Calculated properties

Within hybrid DFT (HSE06), a defect pair of a F dopant on an O site and a P dopant on a Si site in Si2N2O in Cmc2_1, #36 (in its lowest form at each charge) (remark: the supercell may bias an open shell's anisotropy; not checked against measurements) is found to have a lowest principal value of the force dipole tensor at defect charge q = +1, Fermi level at the top of the valence band (positive when it dilates the crystal) of -0.4 eV, a middle principal elastic dipole moment at charge +1, Fermi level at VBM (sign convention: positive expands the crystal) of 2.3 eV and a largest elastic dipole eigenvalue at charge +1, Fermi energy at the valence-band maximum (positive if the lattice expands) of 6.0 eV. An H atom (neighbours Zn at 1.63 Å (which has 4 O), Zn at 1.77 Å (4 O); nearest O at 2.60 and 2.61 Å) at an O vacancy with one H 2.5 Å away (charge -1; as H on metal; the missing O was bonded to 1 Ga and 2 Zn; the metals nearest to the vacant site are Ga at 1.6 Å, Zn at 1.7 Å, Zn at 2.2 Å, Ga at 2.9 Å and Ga at 3.3 Å) in amorphous Ga-Zn oxide (Ga:Zn = 1:1) was studied in LAK on r2SCAN geometries (remark: such values missed their lab check, which had only other elements; a learned potential made the glass; metals trap two of the electrons), where its C_Q(²H) equals 0.071 MHz and its quadrupolar asymmetry equals 0.23. the acetylacetonate detachment step on Al–Ru-terminated RuAl(110) (Al(CH3CH(CH2)CH3)2(acac)* → Al(CH3CH(CH2)CH3)2* + acac*) (acac: acetylacetonate) was studied in rev-vdW-DF2 (remark: the barrier may be too low, as DFT didn't follow the whole path; DFT didn't follow the whole path), where its Al–O distance in the transition state, breaking bond equals 2.51 angstrom, its abs(ν_imag) at the TS, rigid slab equals 119 cm⁻¹, its net QTAIM charge on the adsorbate in the transition state equals -0.95 e and its ZPE difference between transition state and initial state equals -0.01 eV. interstitial H near the interfaces of the ZrO2/SiO2/Si(001) structure (1.4 Å into the amorphous SiO2 from interface 2, the first interface of SiO2 with ZrO2, bonded to 1 O at charge +1, bonded to 3 Zr at charge -1) was studied in hybrid DFT (HSE06) (remark: one site in one model; its depth differs with its charge; this method missed its lab check; includes rebonding), where its configuration coordinate displacement ΔQ for the +1/-1 transition equals 11.4 amu^½ Å. Within LC-ωPBE-D3(BJ)/SMD//B3LYP-D4, the aqueous cleavage of the In-O bond of In(OH)2(H2O)-OIn(OH)2(H2O) (a cluster model of In2O3) by F⁻ (3 further explicit waters, etchant at 1 mol/L, a path on which the metal first binds the new group) (remark: this method missed its lab check; the change with temperature is unreliable; the metal has fewer neighbors than in many solids, so may react far more easily than its film; the metal may hold too few waters; ωB97M-V's barriers on metals are below measured ones; forms with a further bridge, which can be much lower, were left out) is found to have a log10 of the Eyring rate constant per bond (s⁻¹) at 80 °C and 1 M etchant of 7.4. Within rev-vdW-DF2//r2SCAN+rVV10, the etch step (*Si)SiF3 + Cl(g) → *Si• + SiClF3(g) (Cl• breaking the last Si-Si back bond; once the site has reacted with 2 F2) on Si(100)-(2×1):F with one F on each dimer atom (1.18 nm² cell) (remark: not checked against measurements; its electronic state is in doubt) is found to have a reaction energy of the product desorption step of 0.37 eV. The etch step *OH + *OH → *O + H2O(g) (H2O forming from OH and a neighbouring OH; once the site has reacted with 2 HBr) on IrO2 (110) surface, no adsorbates (1.20 nm² cell) was studied in transition-state theory on r2SCAN+rVV10 (remark: not checked against measurements; the initial surface may have a lower form; the products lie above the transition state), where its log10 k for crossing the barrier at 25 °C (k in s⁻¹) equals -30.5, its log10 k for crossing the barrier at 250 °C (k in s⁻¹) equals -11.3 and its log10 k for crossing the barrier at 600 °C (k in s⁻¹) equals -1.1. In dissolved in RuSi in Pm-3m, #221 (rich limits set by the pure elements or spontaneous vacancies, ignoring other compounds) was studied in PBEsol on r2SCAN geometries (remark: the same calculation in r2SCAN missed its lab check; may not be converged with the cell's size; this route is in doubt), where its activation energy for Ru-vacancy-mediated diffusion at equilibrium under Ru-rich conditions, referenced to the most stable site equals 8.15 eV and its equilibrium Ea for Ru-vacancy-assisted diffusion from the ground-state site, Si-rich equals 5.39 eV. Within DFT (r2SCAN), an O atom (bonded to 4 Zn; 2.96 Å from the defect) at interstitial H (charge -1; as H on metal; nearest metals Zn at 1.5 Å, Zn at 2.0 Å, Zn at 2.7 Å, Zn at 2.8 Å and Zn at 3.0 Å) in amorphous Ga-Zn-O with Ga:Zn = 1:5 (remark: not checked against measurements; a learned potential made the glass; usually not the lowest form at this charge; without the cell's charged background, about 0.2 eV higher per unit of positive charge; with the core hole its sign may differ) is found to have an initial-state O 1s core-level binding energy shift relative to the O average in the defect-free film of 0.26 eV and an initial-state chemical shift of the O 1s XPS binding energy from the same atom's defect-free value of -0.07 eV. An O atom (neighbours Ga at 1.93 Å (which has 4 O), Ga at 1.97 Å (4 O), In at 2.34 Å (5 O), In at 2.36 Å (6 O); 3.12 Å from the defect) at an O vacancy holding one H (charge 0; as H on metal; the missing O was bonded to 1 In, 1 Ga and 1 Zn; nearest metals Zn at 1.7 Å, Ga at 2.0 Å, In at 2.6 Å, Ga at 3.1 Å and Ga at 3.3 Å) in amorphous indium gallium zinc oxide with an atomic ratio of In:Ga:Zn = 1:2:1 was studied in DFT (r2SCAN) (remark: not checked against measurements; a learned potential made the glass; it may ionize in a larger cell; this form is never the stable one in HSE06), where its Fermi contact coupling A_iso of ¹⁷O equals -46.3 MHz, its smallest-magnitude principal component of the oxygen-17 hyperfine interaction equals -38.4 MHz, its intermediate-magnitude ¹⁷O A-tensor principal component equals -38.8 MHz and its principal ¹⁷O hyperfine coupling constant of largest magnitude equals -61.7 MHz. A Li dopant on a Ga site in 3C-GaP (charge -1, spin 1/2, about C3v symmetry, nucleus: Ga with 4 P at 2.36 to 2.37 Å, 4.39 Å from the atom with the most spin, mean of 3 alike) was studied in hybrid DFT (HSE06) (remark: the isotropic part lacks core polarization), where its smallest-magnitude principal value of the ⁶⁹Ga hyperfine tensor equals -13.4 MHz, its gallium-69 hyperfine parameter along the principal axis of second-strongest coupling equals -13.8 MHz and its largest-magnitude principal value of the ⁶⁹Ga hyperfine tensor equals -14.6 MHz. F_i diffusion in NbB2 in P6/mmm, #191 (in the fastest direction, within the (001) plane) was studied in r2SCAN + harmonic transition-state theory (remark: not checked against measurements; the real crystal is probably full of vacancies, unlike this ideal one; most of the impurity would be trapped at vacancies, so a measured diffusivity would be lower), where its common logarithm of the diffusion constant in m² s⁻¹ at 100 °C equals -12.5, its common logarithm of the diffusion constant in m² s⁻¹ at 400 °C equals -10.0, its common logarithm of the diffusion constant in m² s⁻¹ at 800 °C equals -8.9, its diffusion activation energy Q (from the slope of the Arrhenius plot at 400 °C) equals 0.42 eV and its log10 of the diffusion pre-exponential factor D0 (m²/s) at 400 °C equals -6.9. Within r2SCAN+rVV10, a wurtzite-structured AlN(0001) thin film with ruthenium (0001) top and bottom electrodes shorted together (8 cation planes thick, hcp Ru strained to fit the film, abrupt single-domain model, with 2/3 N added for each outermost cation at its top interface, polarized toward the top interface) (remark: not checked against measurements) is found to have an out-of-plane polarisation at the film centre normalised to the bulk value of 100 %. the gas-phase dissociative electron attachment e⁻ + AsMe2(NEtMe) → AsMe(NEtMe)⁻ + CH3 was studied in PBE0-D3(BJ)//ωB97X-D3(BJ) (remark: not checked against measurements), where its thermochemical onset at 0 K equals 1.91 eV. Within HSE06//r2SCAN+rVV10, initially unpassivated 4H-SiC(11-20) with 1.9 nm⁻² adsorbed H (1.07 nm² cell) (remark: r2SCAN+rVV10 missed its lab check on level shifts) is found to have a shift of the vacuum level from the unmodified surface, relative to the potential deep in the slab of -0.16 eV. one adsorbed Sb atom on an Ag(111) substrate (unreacted with the surface) was studied in DFT-PBEsol (remark: the same calculation in r2SCAN+rVV10 missed its lab check), where its E_bind vs. free atom (> 0 if bound) equals 2.99 eV.